{"compound": "SiH₃OC(CH₃)(CHC(CH₃)(O))* on Mo(321)", "method": "rev-vdW-DF2", "remark": "a lower, chelated state may have been missed; some starts fell apart, so it may be short-lived", "shortest bond from adsorbate C to surface Mo [Å]": 2.34, "shortest bond from adsorbate O to surface Mo [Å]": 1.95, "shortest bond from adsorbate Si to surface Mo [Å]": 2.48, "shortest bond from adsorbate H to surface Mo [Å]": 1.81, "longest C-C bond length within the adsorbate [Å]": 1.51, "longest C-O bond length within the adsorbate [Å]": 1.40}